BC8 Ge (110) surface, slab thickness 9.7 Å, H-passivated | LDA | distance between the film's outermost nuclei other than H: 9.327 Å | shortest distance between two atoms other than H: 2.394 Å
trigonal GeSn (10-10) surface [P-3m1], slab thickness 11.1 Å, H-passivated | PBEsol | distance between the film's outermost nuclei other than H: 9.047 Å | shortest distance between two atoms other than H: 2.467 Å